First-principles data

The ligand transfer O* + SOCl2 → O-SOCl* + Cl*, which hands Cl to a top Hf atom (originally bonded to 6 O) on unmodified (-111) face of monoclinic-phase HfO2 (1.31 nm² supercell) was studied in r2SCAN+rVV10 (remark: the saddle covers only a later part of the step), where its zero-point correction to the activation barrier (from the adsorbed state) equals -0.01 eV and its zero-point correction to the transition-state energy (relative to the separated reactants) equals 0.03 eV.
N_O–V_O in GaInO4Zn in P2/m (no cation disorder, lowest-energy defect geometry at each charge) was studied in r2SCAN (remark: the pair may not be bound; its two charges lie on unlike sites or axes; not checked against measurements), where its transition level above valence band (+2/+1) equals 0.11 eV, its pressure coefficient of the transition level's height above the valence band (+2/+1) equals -19 meV/GPa and its pressure coefficient of the transition level's depth below the conduction band (+2/+1) equals 39 meV/GPa.
CH3CH(CH2)CH3 ligand dissociation on Al/Ir-terminated IrAl(110) (Al(CH3CH(CH2)CH3)F* → AlF* + CH3CH(CH2)CH3*) was studied in RPBE//rev-vdW-DF2, where its activation barrier from the adsorbed reactant equals 1.02 eV.
Within DD-r2SCAN, an Ag_i center in 4H-CSi in P63mc (total magnetic moment 0 μB for q = +1 and 1 μB for q = 0) (remark: one charge is never the lowest (negative U); such values missed their lab check) is found to have a relaxation energy (charge +1, from the geometry of charge 0) of 0.92 eV.
Within HISS, Si_N–V_N in β-N4Si3 (3-fold Si-coordinated N site (mean distance 1.73 Å) and 3-fold Si-coordinated N site (mean distance 1.74 Å), total magnetic moment 1 μB for q = +3 and 0 μB for q = +2) (remark: the pair isn't bound at some charges; such values missed their lab check) is found to have a vertical emission energy if radiative (electron capture at charge +3) of 5.33 eV and a vertical photoionization energy (hole release from charge +3) of 1.29 eV.
F_O–Ge_Zr in baddeleyite (O2Zr) (charge +1, on the O site with 3 Zr at 2.05 to 2.16 Å, atom: Ge with 5 O at 1.83 to 1.93 Å and 1 F at 2.39 Å, part of the defect) was studied in HSE06 ΔSCF on r2SCAN geometries (remark: such values missed their lab check), where its core-level Ge 2p binding-energy shift (relative to Ge on Zr's site at charge 0) equals 0.45 eV.
Within PBE0-D3(BJ)//ωB97X-D3(BJ), dissociative electron attachment to gas-phase MoFCl5 yielding MoFCl4⁻ + Cl (remark: not checked against measurements) is found to have a thermochemical threshold energy at 0 K of -2.62 eV.
Within DD-PBE0 on HSE06 geometries, B_Si–Mn_i in c-Si (charge 0, spin 2, about Cs symmetry, nucleus: Si with 4 Si at 2.35 to 2.46 Å and 1 Mn at 2.46 Å, 2.46 Å from the atom with the most spin, mean of 2 alike) is found to have a net spin on the atom (in its Voronoi cell) of 0.081 electrons.
the fcc Al(111)/Al(111) interface with 8 × 10¹⁴ N atoms/cm² between the two sides (layers listed bottom to top, parallel close-packed rows, the two electrodes aligned) was studied in PBEsol (remark: the same calculation in r2SCAN missed its lab check; an idealized interface; the parted faces rebuild), where its work of separation (at the weakest cut) equals 1.78 J/m².
The reaction O-H* + AlMe2(OiPr) → O-AlMe2* + iPrOH (AlMe2(OiPr) = isopropoxodimethylaluminium) on amorphous SiO2 surface with an OH density of 4.1 nm⁻² (surface cell area 1.45 nm²) was studied in ωB97M-V//r2SCAN+rVV10 (remark: not checked against measurements; one patch of a glass that a learned potential made; the slab has a lower form), where its reaction energy (from the separated reactants to the adsorbed products) equals -2.01 eV, its reaction energy (from the separated reactants to the separated products) equals -1.14 eV and its desorption energy of the gaseous product equals 0.87 eV.
gaseous CoCl(CO)3 (name: tricarbonylchlorocobalt) was studied in ωB97M-V//ωB97X-D3(BJ), where its Co 3d share of the extra electron's orbital in the relaxed anion equals 67 %, its C 2p share of the extra electron's orbital in the relaxed anion equals 13 %, its O 2p share of the extra electron's orbital in the relaxed anion equals 6 %, its Cl 3p share of the extra electron's orbital in the relaxed anion equals 6 %, its C 2s share of the extra electron's orbital in the relaxed anion equals 4 % and its root-mean-square radius of the extra electron's orbital in the relaxed anion equals 1.5 Å.
the elementary step Si2H6* + I* → SiH3SiH2* + HI* on hexagonal MoSi2(10-11) with Si termination was studied in optB88-vdW//rev-vdW-DF2 (remark: not checked against measurements; the surface itself rearranges; a bond is so stretched that an adsorbate may be little more than its pieces), where its reaction energy (each species adsorbed separately) equals 0.75 eV.
the gas-phase dissociation BH2(OiPr)⁺ → BH(OiPr)⁺ + H was studied in ωB97M-V//ωB97X-D3(BJ) (remark: not checked against measurements), where its dissociation energy at 0 K equals 0.36 eV.
Within HISS, nitrogen vacancy near the SiO2/GaN(1-100) interface (4.4 Å into the GaN from interface 2, at a site bonded to 4 Ga, Fermi level at the VBM of GaN, against N2 molecules) (remark: one site in one model; not checked against measurements) is found to have a formation energy (charge +3) of -0.32 eV, a formation energy (charge +2) of 0.38 eV, a formation energy (charge +1) of 1.09 eV, a formation energy (charge 0) of 4.53 eV and a formation energy (charge -1) of 8.15 eV.
Within scalar-relativistic r2SCAN, a neutral Y atom interacting with a neutral Cs atom in vacuum (lowest electronic state found, unrestricted calculation) is found to have a net number of unpaired spins (1.8 Å apart) of 2, a net number of unpaired spins (2 Å apart) of 2, a net number of unpaired spins (2.2 Å apart) of 2, a net number of unpaired spins (2.4 Å apart) of 2, a net number of unpaired spins (2.6 Å apart) of 2 and a net number of unpaired spins (2.8 Å apart) of 2.
gaseous RuCp(CO) (name: carbonyl(cyclopentadienyl)ruthenium) was studied in ωB97M-V//ωB97X-D3(BJ), where its Ru 4d share of the extra electron's orbital in the relaxed anion equals 36 %, its Ru 5s share of the extra electron's orbital in the relaxed anion equals 33 %, its C 2p share of the extra electron's orbital in the relaxed anion equals 22 %, its share of the extra electron's orbital in the relaxed anion that lies outside the free atoms' occupied shells equals 5 % and its root-mean-square radius of the extra electron's orbital in the relaxed anion equals 2.0 Å.
Within transition-state theory on r2SCAN+rVV10, the reaction Si-N + H2O → Si-OH + H-N of one molecule with one Si-N bond in amorphous SiOCN network in which 11% of the atoms are hydrogen (simulation cell Si40O40N18C10H14) (one representative 1.72 Å bond, attacked Si coordinated by 2 O and 2 N, leaving N by 3 Si at 122° and 127° to that bond) (remark: not checked against measurements; the glass is a bond-switching model; the attacked bond doesn't fully break; no tunnelling or back reaction) is found to have a log10 of the prefactor in s⁻¹ (including the zero-point term, 900 °C) of 12.5.
Within r2SCAN, an O atom (bonded to 3 In and 1 Zn; 2.97 Å from the defect) at an O vacancy (charge +2; the missing O was bonded to 2 In and 1 Ga; nearest metals Ga at 2.4 Å, In at 2.6 Å, Ga at 3.2 Å, In at 3.3 Å and Zn at 3.4 Å) in amorphous mixed oxide of indium, gallium and zinc in the atomic proportions 3:1:2 (remark: such values missed their lab check; a learned potential made the glass) is found to have a quadrupole coupling C_Q of ¹⁷O of -2.86 MHz and a field-gradient asymmetry η of 0.25.
Within rev-vdW-DF2, RhCp adsorbed on Rh(111) is found to have a net Bader charge on the adsorbate of 0.26 e, a work function change on adsorption (one adsorbate per 1.01 nm²) of -1.00 eV and a highest harmonic wavenumber of the adsorbate of 3160 cm-1.
wurtzite AlN with In on 16.7% of the cation sites ((0001) film at +3% biaxial strain, one quasi-random Al40In8N48 cell) was studied in r2SCAN (remark: not checked against measurements), where its static permittivity perpendicular to c (at fixed strain) equals 9.12 and its static permittivity along c (at fixed strain) equals 10.47.
Within r2SCAN, an In atom (bonded to 6 O; 3.53 Å from the defect) at an O vacancy (charge +2; the missing O was bonded to 3 In; nearest metals In at 1.9 Å, In at 2.2 Å, In at 2.6 Å, In at 3.5 Å and In at 3.7 Å) in amorphous mixed oxide of indium, gallium and zinc in the atomic proportions 10:1:1 (remark: not checked against measurements; a learned potential made the glass; the structure isn't a minimum in HSE06; includes a lasting rearrangement of the glass; without the cell's charged background, about 0.2 eV higher per unit of positive charge; with the core hole its sign may differ) is found to have an initial-state In 1s binding-energy shift (relative to its element's mean in the defect-free film) of -0.41 eV and an initial-state In 1s binding-energy shift (relative to the same atom without the defect) of -0.53 eV.
Within r2SCAN with semicore states, an O atom (bonded to 1 In and 3 Zn at 1.91 to 2.12 Å) in amorphous In-Zn oxide (In:Zn = 1:2) (defect-free, quenched sample 2) (remark: such values missed their lab check; a learned potential made the glass) is found to have a quadrupole coupling C_Q of ¹⁷O of 2.24 MHz.
the gas-phase dissociative ionization e⁻ + BH3 → BH2⁺ + H + 2 e⁻ was studied in PBE0-D3(BJ)//ωB97X-D3(BJ) (remark: not checked against measurements), where its thermochemical threshold energy at 0 K equals 12.74 eV.
Within ωB97M-V/SMD//B3LYP-D4 with no outer waters, WO2(C2O4)(OH)(H2O)⁻ (aq) (distorted octahedral, singlet, ligand bound by 2 carboxyl O; ligand, in any protonation state: oxalate) is found to have a HOMO energy of -10.211 eV, a LUMO energy (may be a diffuse state) of 0.418 eV, a continuum solvation energy of -290.1 kJ/mol and a dipole moment (about the center of mass) of 10.99 D.
Within scalar-relativistic MP2, an isolated pair of neutral Li and Cr atoms (lowest electronic state found, relative to the separate atoms) (remark: not checked against measurements; less sure, as one determinant describes the pair poorly) is found to have an interaction energy (1.4 Å apart) of 4.391 eV, an interaction energy (1.5 Å apart) of 3.138 eV, an interaction energy (1.6 Å apart) of 2.202 eV, an interaction energy (1.8 Å apart) of 0.924 eV, an interaction energy (2 Å apart) of 0.158 eV and an interaction energy (2.2 Å apart) of -0.276 eV.
An O atom (neighbours Zn at 1.99 Å (which has 4 O), Ga at 2.00 Å (4 O), Zn at 2.09 Å (4 O), In at 2.17 Å (4 O); 2.26 Å from the defect) at an O vacancy (charge +1; the missing O was bonded to 2 In and 1 Ga; nearest metals Ga at 1.8 Å, In at 2.2 Å, In at 2.2 Å, Ga at 3.3 Å and Ga at 3.5 Å) in amorphous In-Ga-Zn oxide (In:Ga:Zn = 1:1:2) was studied in LAK on r2SCAN geometries (remark: a learned potential made the glass; it may ionize in a larger cell; this form is never the stable one in HSE06), where its net s spin on the atom (in its PAW sphere) equals 0.009 electrons and its net p spin on the atom (in its PAW sphere) equals 0.052 electrons.
a single Ru adatom on a single pseudomorphic layer of Rh on Cu(111) was studied in transition-state theory on RPBE (remark: not checked against measurements; functionals disagree on its spin; the added element's arrangement is assumed; the prefactor is assumed, and may be tenfold off), where its rate per path of hopping in the easiest direction (25 °C) equals 2.9e+09 s⁻¹, its rate per path of hopping in the easiest direction (100 °C) equals 1.7e+10 s⁻¹, its rate per path of hopping in the easiest direction (250 °C) equals 1.4e+11 s⁻¹ and its rate per path of hopping in the easiest direction (400 °C) equals 4.7e+11 s⁻¹.
Within PBEsol, polar Pca2₁ Hf0.5Zr0.5O2 containing Sc on 6.25% of cation sites together with compensating O-site vacancies on 1.56% of O sites ((001) epitaxial film, biaxial strain of 0%, alloy modelled by one Hf15Zr15Sc2O63 SQS, spatially uniform switching via a tetragonal structure) (remark: not checked against measurements) is found to have a switching barrier of 47.3 meV per formula unit, an energy of the reversed state relative to the start, with the dopants left in place of 5.8 meV per formula unit and a spontaneous polarization (half the charge switched along c) of 50.7 μC/cm².
Within HSE06 on r2SCAN geometries, a Ga atom (bonded to 4 O; 3.37 Å from the defect) at interstitial H (charge -1; as a hydroxyl; nearest metals Ga at 2.6 Å, Ga at 2.6 Å, Ga at 2.7 Å, Ga at 2.8 Å and Ga at 2.8 Å) in amorphous In-Ga mixed oxide with a molar In-to-Ga ratio of 1:5 (remark: such values missed their lab check; a learned potential made the glass; metals trap two of the electrons, and in HSE06 such forms are almost never as stable as charge +1; includes a lasting rearrangement of the glass) is found to have a quadrupole coupling C_Q of ⁷¹Ga of -9.0 MHz.
a rearranged form of hydroxylated hexagonal La2O3(0001), with OH, after adsorbing 6.7 HF per nm² (1.20 nm² cell) was studied in r2SCAN+rVV10 (remark: a rebuilt layer, which a real surface needn't reach; from a provisional projection), where its mean F-La ICOHP (added F bonded to 2 La) equals -3.20 eV and its mean F-La bond order ICOBI (added F bonded to 2 La) equals 0.38.
Within HSE06, a Sn_Se center in rhombohedral InSe (3a site, CN = 3 (In), d_avg = 2.65 Å) is found to have a distance from the Sn atom to its nearest neighbour, In (charge 0) of 2.73 Å, a displacement of the Sn atom from the lattice site (charge 0) of 0.08 Å, a distance from the Sn atom to its nearest neighbour, In (charge -1) of 2.75 Å, a displacement of the Sn atom from the lattice site (charge -1) of 0.42 Å, a distance from the Sn atom to its nearest neighbour, In (charge -2) of 2.77 Å and a displacement of the Sn atom from the lattice site (charge -2) of 0.66 Å.
the gas-phase reaction Ru(tmm)(CO)2 + Si(OH)(CH3)(OSiH3)2 → RuH(OSi(CH3)(OSiH3)2)(tmm)(CO)2 (second reactant: a molecular model of a silanol beside a methyl; surface modeled: a low-k organosilicate; tmm: trimethylenemethane) was studied in ωB97X-D3(BJ), where its activation entropy at 298 K and 1 bar (from separated reactants, triplet path) equals -176.8 J/(mol K) and its zero-point contribution to the activation enthalpy (from separated reactants, triplet path) equals -19.2 kJ/mol.